Simulation summary

beta-Si3N4 (P63/m), Si on N's site next to a vacancy of N, charge +1, C1 symmetry by RPBE at r²SCAN's lattice → d(Si–N) at the defect 1.956 angstrom
bare α-Al$_{2}$O$_{3}$ (0001) substrate, Si atom (bonded to N and 3 C) of intact adsorbed SiMe3(NMe2), adsorption density 0.73 nm⁻² by r²SCAN+rVV10 → bond length d(Si-N) 1.83 angstrom, smallest bonded Si–C distance 1.85 angstrom, distance from Si to its farthest bonded C neighbor 1.87 angstrom, perpendicular height above the outermost heavy atom of the adsorbate-free substrate 3.3 angstrom
bare RuAl(110), Si atom (in C5H16NSi2; bonded to N and 2 C, and to Ru of the surface) of reacted SiMe3(NHSiMe3) (split into C5H16NSi2 (on Ru) and CH3 (on Ru)), coverage 1.00 per nm² by r²SCAN+rVV10 (remark: other products may be lower) → bond length d(Si-N) 1.82 angstrom, bond length d(Si-C) 1.90 angstrom, adsorbate–substrate bond distance d(Si–Ru) 2.44 angstrom, perpendicular height above the outermost heavy atom of the adsorbate-free substrate 2.4 angstrom
c-BN, boron vacancy neighboring a silicon substitutional on boron (V$_{\mathrm{B}}$–Si$_{\mathrm{B}}$), charge state -1, Cs symmetry by PBEsol at r²SCAN's lattice → minimum Si-N bond distance at the defect site 1.623 angstrom
amorphous SiO$_{2}$ with 4.1 OH groups/nm², Si atom (in a molecule with no bond to the surface; bonded to N and 3 C) of intact adsorbed trimethyl(pyrrolidino)silane, adsorption density 0.69 nm⁻² by r²SCAN+rVV10 (remark: one small patch, and a learned potential made the glass; the surface is metastable, as it has a lower form; at best metastable, as a reacted form is lower) → bond length d(Si-N) 1.77 angstrom, smallest bonded Si–C distance 1.86 angstrom, distance from Si to its farthest bonded C neighbor 1.87 angstrom, perpendicular height above the outermost heavy atom of the adsorbate-free substrate 2.3 angstrom